DFT results

When an O atom (bonded to 1 In, 2 Ga and 1 Zn; 2.30 Å from the defect) at an O vacancy (charge +2; the missing O was bonded to 1 In, 1 Ga and 1 Zn; nearest metals Ga at 2.0 Å, Zn at 2.3 Å, In at 2.8 Å, Ga at 3.1 Å and Zn at 3.1 Å) in amorphous oxide with a metal composition of In:Ga:Zn = 1:4:1 is calculated with HSE06 on r2SCAN geometries (remark: such values missed their lab check; a learned potential made the glass; includes a lasting rearrangement of the glass), the C_Q (e²qQ/h) of ¹⁷O is 2.52 MHz. When an O atom (neighbours Ga at 1.87 Å (which has 4 O), Ga at 1.92 Å (4 O), Ga at 1.92 Å (4 O); 2.08 Å from the defect) at an O vacancy (charge +2; the missing O was bonded to 4 Ga; nearest metals Ga at 2.0 Å, Ga at 2.1 Å, Ga at 2.3 Å, Ga at 2.4 Å and Ga at 3.6 Å) in amorphous Ga-Zn-O with Ga:Zn = 5:1 is calculated with HSE06 on r2SCAN geometries (remark: such values missed their lab check; a learned potential made the glass), the C_Q (e²qQ/h) of ¹⁷O is 7.61 MHz and the quadrupolar asymmetry parameter η_Q is 0.16. When an O atom (bonded to 1 In and 3 Zn; 2.78 Å from the defect) at an O vacancy (charge +2; the missing O was bonded to 1 In and 3 Zn; nearest metals Zn at 1.8 Å, Zn at 2.0 Å, Zn at 2.2 Å, In at 2.4 Å and Ga at 3.5 Å) in amorphous oxide with a metal composition of In:Ga:Zn = 1:1:4 is calculated with HSE06 on r2SCAN geometries (remark: such values missed their lab check; a learned potential made the glass), the C_Q (e²qQ/h) of ¹⁷O is 3.82 MHz. When an O atom (neighbours Zn at 1.89 Å (which has 3 O), Zn at 1.91 Å (4 O), Zn at 1.92 Å (4 O); 2.89 Å from the defect) at an O vacancy holding one H (charge -1; as H on metal; the missing O was bonded to 1 In and 3 Zn; nearest metals Zn at 1.5 Å, Zn at 1.9 Å, In at 2.2 Å, Zn at 2.7 Å and Zn at 2.9 Å) in amorphous In-Zn-O with In:Zn = 1:3 is calculated with LAK on r2SCAN geometries (remark: such values missed their lab check; a learned potential made the glass; it may ionize in a larger cell; metals trap two of the electrons, and in HSE06 such forms are almost never as stable as charge +1; the sign means little, as η is near 1), the C_Q (e²qQ/h) of ¹⁷O is 2.46 MHz and the quadrupolar asymmetry parameter η_Q is 0.96. When an O atom (bonded to 2 In and 1 Ga; 3.68 Å from the defect) at interstitial H (charge -1; as H on metal; nearest metals In at 1.7 Å, In at 2.3 Å, Ga at 3.0 Å, In at 3.1 Å and Ga at 3.1 Å) in amorphous In-Ga-O with In:Ga = 1:2 is calculated with LAK on r2SCAN geometries (remark: such values missed their lab check; a learned potential made the glass; usually not the lowest form at this charge), the C_Q (e²qQ/h) of ¹⁷O is 3.64 MHz. When an O atom (bonded to 2 Ga and 1 Zn; 1.97 Å from the defect) at interstitial H (charge +1; as a hydroxyl; nearest metals Ga at 2.4 Å, Zn at 2.4 Å, Ga at 2.6 Å, Ga at 3.1 Å and Ga at 3.3 Å) in amorphous Ga-Zn-O with Ga:Zn = 2:1 is calculated with LAK on r2SCAN geometries (remark: such values missed their lab check; a learned potential made the glass), the C_Q (e²qQ/h) of ¹⁷O is -4.46 MHz. When an O atom (bonded to 1 In and 3 Ga; 3.59 Å from the defect) at an O vacancy (charge +2; the missing O was bonded to 1 In and 2 Ga; nearest metals Ga at 2.5 Å, In at 2.7 Å, In at 3.4 Å, Ga at 3.6 Å and Ga at 3.7 Å) in amorphous In-Ga-O with In:Ga = 1:5 is calculated with HSE06 on r2SCAN geometries (remark: such values missed their lab check; a learned potential made the glass; includes a lasting rearrangement of the glass), the C_Q (e²qQ/h) of ¹⁷O is 3.36 MHz. When an O atom (bonded to 4 Zn at 1.86 to 2.06 Å) in amorphous In-Zn-O with In:Zn = 1:5 (non-defective cell, melt-quench realization 5) is calculated with r2SCAN with semicore states (remark: such values missed their lab check; a learned potential made the glass; the sign means little, as η is near 1), the C_Q (e²qQ/h) of ¹⁷O is -1.80 MHz. We ran LAK on r2SCAN geometries on an O atom (bonded to 1 In, 1 Ga and 2 Zn at 1.94 to 2.20 Å) in amorphous oxide with a metal composition of In:Ga:Zn = 1:3:6 (non-defective cell, melt-quench realization 7) (remark: such values missed their lab check; a learned potential made the glass) and found that its C_Q (e²qQ/h) of ¹⁷O is 2.36 MHz. We ran r2SCAN with semicore states on an O atom (bonded to 2 In and 2 Zn at 1.94 to 2.22 Å) in amorphous In-Zn-O with In:Zn = 2:1 (non-defective cell, melt-quench realization 7) (remark: such values missed their lab check; a learned potential made the glass) and found that its C_Q (e²qQ/h) of ¹⁷O is 1.96 MHz. When an O atom (bonded to 4 In and 1 Zn; to 3 In and 1 Zn without the defect; 3.17 Å from the defect) at an O vacancy (charge +2; the missing O was bonded to 4 In; nearest metals In at 2.3 Å, In at 2.4 Å, In at 2.5 Å, In at 2.6 Å and Ga at 3.5 Å) in amorphous oxide with a metal composition of In:Ga:Zn = 3:1:2 is calculated with r²SCAN (remark: such values missed their lab check; a learned potential made the glass), the C_Q (e²qQ/h) of ¹⁷O is -1.89 MHz and the quadrupolar asymmetry parameter η_Q is 0.68. When an O atom (bonded to 1 In and 4 Zn at 2.01 to 2.29 Å) in amorphous In-Zn oxide (In:Zn = 1:2) (defect-free, quenched sample 6) is calculated with r2SCAN with semicore states (remark: such values missed their lab check; a learned potential made the glass), the C_Q (e²qQ/h) of ¹⁷O is 1.43 MHz. We ran LAK on r2SCAN geometries on an O atom (bonded to 4 In at 2.15 to 2.33 Å) in amorphous In2O3 (defect-free, quenched sample 5) (remark: such values missed their lab check; a learned potential made the glass) and found that its C_Q (e²qQ/h) of ¹⁷O is -1.79 MHz. We ran r2SCAN with semicore states on an O atom (bonded to 2 In, 1 Ga and 1 Zn at 1.84 to 2.30 Å) in amorphous In-Ga-Zn oxide (In:Ga:Zn = 2:1:3) (defect-free, quenched sample 5) (remark: such values missed their lab check; a learned potential made the glass; the sign means little, as η is near 1) and found that its C_Q (e²qQ/h) of ¹⁷O is -2.46 MHz. When an O atom (bonded to 1 Ga and 2 Zn at 1.83 to 1.96 Å) in amorphous Ga-Zn-O with Ga:Zn = 1:5 (non-defective cell, melt-quench realization 4) is calculated with LAK on r2SCAN geometries (remark: such values missed their lab check; a learned potential made the glass), the C_Q (e²qQ/h) of ¹⁷O is 4.45 MHz. When an O atom (bonded to 4 In at 2.02 to 2.52 Å) in amorphous In-Ga-Zn oxide (In:Ga:Zn = 4:1:1) (defect-free, quenched sample 6) is calculated with LAK on r2SCAN geometries (remark: such values missed their lab check; a learned potential made the glass; the sign means little, as η is near 1), the C_Q (e²qQ/h) of ¹⁷O is -2.63 MHz. We ran LAK on r2SCAN geometries on an O atom (bonded to 2 Ga and 1 Zn; 2.55 Å from the defect) (the lower in coupling of 2 such) at interstitial H (charge -1; as H on metal; nearest metals Ga at 1.8 Å, In at 2.1 Å, Ga at 2.5 Å, Zn at 2.6 Å and Ga at 2.6 Å) in amorphous oxide with a metal composition of In:Ga:Zn = 1:3:2 (remark: such values missed their lab check; a learned potential made the glass; usually not the lowest form at this charge) and found that its C_Q (e²qQ/h) of ¹⁷O is 5.23 MHz. We ran HSE06 on r2SCAN geometries on an O atom (bonded to 1 In and 2 Ga; 1.74 Å from the defect) at an O vacancy holding two H (charge +2; as one H on metal and a hydroxyl; the missing O was bonded to 3 Ga; nearest metals Ga at 1.9 Å, Ga at 2.0 Å, Ga at 2.4 Å, In at 3.3 Å and Ga at 3.3 Å) in amorphous In-Ga oxide (In:Ga = 1:1) (remark: such values missed their lab check; a learned potential made the glass) and found that its C_Q (e²qQ/h) of ¹⁷O is -3.44 MHz. We ran r²SCAN on an O atom (bonded to 2 In and 2 Ga; 3.32 Å from the defect) at interstitial H (charge -1; as H on metal; nearest metals In at 1.9 Å, In at 1.9 Å, In at 2.4 Å, In at 3.1 Å and In at 3.2 Å) in amorphous In-Ga-O with In:Ga = 3:1 (remark: such values missed their lab check; a learned potential made the glass; usually not the lowest form at this charge) and found that its C_Q (e²qQ/h) of ¹⁷O is -3.33 MHz and its quadrupolar asymmetry parameter η_Q is 0.54. When an O atom (bonded to 2 In and 1 Zn; to 2 In, 1 Ga and 1 Zn without the defect; 3.72 Å from the defect) at an O vacancy (charge +2; the missing O was bonded to 2 In, 1 Ga and 1 Zn; nearest metals Ga at 2.0 Å, In at 2.1 Å, Zn at 2.2 Å, In at 2.2 Å and In at 3.4 Å) in amorphous oxide with a metal composition of In:Ga:Zn = 3:2:1 is calculated with LAK on r2SCAN geometries (remark: such values missed their lab check; a learned potential made the glass), the C_Q (e²qQ/h) of ¹⁷O is 3.06 MHz. We ran r2SCAN with semicore states on an O atom (bonded to 2 Ga and 1 Zn at 1.85 to 1.89 Å) in amorphous Ga-Zn-O with Ga:Zn = 1:1 (non-defective cell, melt-quench realization 3) (remark: such values missed their lab check; a learned potential made the glass) and found that its C_Q (e²qQ/h) of ¹⁷O is 5.81 MHz. When an O atom (bonded to 3 Ga at 1.85 to 1.88 Å) (the lower in coupling of 2 such) in Ga2O3 (amorphous) (non-defective cell, melt-quench realization 8) is calculated with LAK on r2SCAN geometries (remark: such values missed their lab check; a learned potential made the glass), the C_Q (e²qQ/h) of ¹⁷O is 4.54 MHz. We ran LAK on r2SCAN geometries on an O atom (bonded to 1 In, 1 Ga and 2 Zn; 3.02 Å from the defect) at interstitial H (charge +1; as a hydroxyl; nearest metals In at 2.6 Å, Zn at 2.7 Å, In at 2.8 Å, Zn at 2.9 Å and In at 3.0 Å) in amorphous In-Ga-Zn oxide (In:Ga:Zn = 1:2:1) (remark: such values missed their lab check; a learned potential made the glass) and found that its C_Q (e²qQ/h) of ¹⁷O is 3.28 MHz. When an O atom (bonded to 2 In and 1 Zn; 2.83 Å from the defect) at an O vacancy holding one H (charge -1; as H on metal; the missing O was bonded to 2 In, 1 Ga and 1 Zn; nearest metals In at 1.8 Å, Zn at 1.9 Å, Ga at 2.3 Å, In at 2.6 Å and Zn at 3.0 Å) in InGaZnO4 (amorphous) is calculated with LAK on r2SCAN geometries (remark: such values missed their lab check; a learned potential made the glass; it may ionize in a larger cell; metals trap two of the electrons, and in HSE06 such forms are almost never as stable as charge +1), the C_Q (e²qQ/h) of ¹⁷O is 4.50 MHz. When an O atom (bonded to 2 In and 1 Zn; 3.59 Å from the defect) at an O vacancy holding one H (charge -1; as H on metal; the missing O was bonded to 1 In, 1 Ga and 1 Zn; nearest metals Ga at 1.5 Å, In at 1.8 Å, Zn at 2.1 Å, In at 3.6 Å and In at 3.6 Å) in amorphous oxide with a metal composition of In:Ga:Zn = 2:1:1 is calculated with LAK on r2SCAN geometries (remark: such values missed their lab check; a learned potential made the glass; it may ionize in a larger cell; metals trap two of the electrons, and in HSE06 such forms are almost never as stable as charge +1), the C_Q (e²qQ/h) of ¹⁷O is 4.68 MHz. We ran r²SCAN on an O atom (bonded to 2 In and 2 Ga; 3.83 Å from the defect) at an O vacancy holding two H (charge +2; as one H on metal and a hydroxyl; the missing O was bonded to 2 In and 1 Ga; nearest metals Ga at 1.7 Å, In at 2.3 Å, In at 2.9 Å, In at 3.3 Å and Zn at 3.4 Å) in amorphous oxide with a metal composition of In:Ga:Zn = 3:1:1 (remark: such values missed their lab check; a learned potential made the glass; includes a lasting rearrangement of the glass) and found that its C_Q (e²qQ/h) of ¹⁷O is 3.03 MHz and its quadrupolar asymmetry parameter η_Q is 0.62. We ran LAK on r2SCAN geometries on an O atom (bonded to 4 In; 3.77 Å from the defect) at an O vacancy (charge 0; the missing O was bonded to 3 In and 1 Ga; nearest metals In at 2.0 Å, In at 2.1 Å, In at 2.1 Å, Ga at 2.3 Å and Ga at 4.0 Å) in amorphous In-Ga-O with In:Ga = 2:1 (remark: such values missed their lab check; a learned potential made the glass; it may ionize in a larger cell) and found that its C_Q (e²qQ/h) of ¹⁷O is -1.77 MHz. We ran r2SCAN with semicore states on an O atom (bonded to 4 Zn at 1.95 to 2.01 Å) in amorphous Ga-Zn-O with Ga:Zn = 1:2 (non-defective cell, melt-quench realization 5) (remark: such values missed their lab check; a learned potential made the glass) and found that its C_Q (e²qQ/h) of ¹⁷O is 1.89 MHz. We ran r²SCAN on an O atom (bonded to 2 In and 1 Ga; 2.89 Å from the defect) at an O vacancy with one H 2.4 Å away (charge -1; as H on metal; the missing O was bonded to 1 In, 1 Ga and 2 Zn; the metals nearest to the vacant site are Zn at 1.5 Å, Zn at 1.6 Å, In at 2.0 Å, Ga at 3.0 Å and Ga at 3.6 Å) in amorphous oxide with a metal composition of In:Ga:Zn = 1:1:2 (remark: such values missed their lab check; a learned potential made the glass; it may ionize in a larger cell; metals trap two of the electrons, and in HSE06 such forms are almost never as stable as charge +1; includes a lasting rearrangement of the glass; the sign means little, as η is near 1) and found that its C_Q (e²qQ/h) of ¹⁷O is -4.36 MHz and its quadrupolar asymmetry parameter η_Q is 0.99. When an O atom (bonded to 2 Ga and 2 Zn; 3.45 Å from the defect) at an O vacancy (charge 0; the missing O was bonded to 1 In, 1 Ga and 1 Zn; nearest metals Ga at 1.7 Å, Zn at 1.8 Å, Zn at 2.6 Å, In at 2.9 Å and Ga at 3.7 Å) in amorphous oxide with a metal composition of In:Ga:Zn = 2:1:2 is calculated with HSE06 on r2SCAN geometries (remark: such values missed their lab check; a learned potential made the glass), the C_Q (e²qQ/h) of ¹⁷O is -2.65 MHz. We ran LAK on r2SCAN geometries on an O atom (bonded to 1 In, 1 Ga and 1 Zn; 2.67 Å from the defect) at an O vacancy holding one H (charge +1; as H on metal; the missing O was bonded to 1 In, 1 Ga and 1 Zn; nearest metals Ga at 1.7 Å, Zn at 1.8 Å, In at 2.3 Å, Zn at 3.4 Å and In at 3.5 Å) in amorphous oxide with a metal composition of In:Ga:Zn = 5:1:3 (remark: such values missed their lab check; a learned potential made the glass) and found that its C_Q (e²qQ/h) of ¹⁷O is 3.93 MHz. When an O atom (neighbours In at 2.01 Å (which has 5 O), In at 2.08 Å (6 O); 3.85 Å from the defect) at an O vacancy (charge +2; the missing O was bonded to 2 In and 1 Ga; nearest metals Ga at 1.3 Å, In at 2.4 Å, In at 2.5 Å, Zn at 2.9 Å and In at 3.3 Å) in amorphous oxide with a metal composition of In:Ga:Zn = 10:1:1 is calculated with r²SCAN (remark: such values missed their lab check; a learned potential made the glass; includes a lasting rearrangement of the glass), the C_Q (e²qQ/h) of ¹⁷O is -5.32 MHz and the quadrupolar asymmetry parameter η_Q is 0.84.